ordered PdTe₀.₅Se₁.₅ in P2₁, monoclinic, -1% uniaxial deformation along [001]; PBEsol; density of states within about 0.4 eV of the Fermi energy: 0.561 states/eV per atom; strain energy E_s: 0.433 meV/atom; uniaxial stress σ (positive in tension): -0.688 GPa
Ru₄IrCu₃Al₆ in Amm2, orthorhombic; PBEsol; density of states within about 0.4 eV of the Fermi energy: 0.499 states/eV per atom
Co3NiSi8 in Cmmm, at 16 GPa; RPBE; density of states within about 0.4 eV of the Fermi energy: 0.254 states/eV per atom
MoPtS4 in P-3m1, +1% uniaxial strain along [0001]; PBE+D3(BJ); density of states within about 0.4 eV of the Fermi energy: 0.348 states/eV per atom; strain energy E_s: 0.199 meV/atom; uniaxial stress σ (positive in tension): 0.467 GPa
CaPbPt₆O₈ in Pm3̄, cubic; PW91; density of states within about 0.4 eV of the Fermi energy: 0.234 states/eV per atom
IrCo in R3̄m, rhombohedral, +2.4% uniaxial deformation along [0001]; optB88-vdW; density of states within about 0.4 eV of the Fermi energy: 1.317 states/eV per atom; largest local magnetic moment (spin contribution): 1.430 μB
TiTaW₂Co₁₂ in Amm2, orthorhombic, under biaxial strain of +1.5% in the (001) plane, other dimensions fixed; LDA; density of states within about 0.4 eV of the Fermi energy: 1.018 states/eV per atom
K₃TaBi₂O₉ in P4/mmm, tetragonal; r²SCAN (remark: doubtful); density of states within about 0.4 eV of the Fermi energy: 0.141 states/eV per atom
RuIrO4 in P21/c; SCAN; density of states within about 0.4 eV of the Fermi energy: 0.556 states/eV per atom
WMoS₃O in P1, triclinic; PBEsol (remark: doubtful: the cells may differ in a second way, such as a distortion that only some of them made, so their differences needn't come from the stated change); density of states within about 0.4 eV of the Fermi energy: 0.334 states/eV per atom; energy relative to the Amm2 ordering: -72.05 meV/atom
ordered PtS₀.₇₅Se₁.₂₅ in P3m1, trigonal, P3m1 ordering, 38% unlike pairs; optB88-vdW; density of states within about 0.4 eV of the Fermi energy: 0.216 states/eV per atom
Ba₂LaAg₃O₇ in Pmmm, orthorhombic; optB88-vdW; density of states within about 0.4 eV of the Fermi energy: 0.229 states/eV per atom